With transition-state theory on rev-vdW-DF2//r²SCAN+rVV10 (no better than guessing on published processes), we obtain for the initial uptake of (cyclopentadienyl)tris(dimethylamido)hafnium after the inhibitor 2,2,6,6-tetramethyl-3,5-heptanedione (enol) (100 Pa; a layer with a one-molecule gap in each cell wherever it stays) on clean (110) surface of tungsten in comparison with amorphous SiO$_2$ bearing 4.1 OH per square nanometer (precursor supplied at 10 Pa) (remark: this method missed its lab check on sticking probabilities; first steps on ideal surfaces, not a film's selectivity; one patch of a glass that a learned potential made; the slab has a lower form; this approach missed its lab check on selectivity; uptake on SiO2 is rough; uptake on W(110) may be too high) a log10 of the relative uptake rate on W(110) versus SiO$_2$ at 150 °C of 0.0, a log10 of the relative uptake rate on W(110) versus SiO$_2$ at 250 °C of 0.0 and a log10 of the relative uptake rate on W(110) versus SiO$_2$ at 350 °C of 0.0.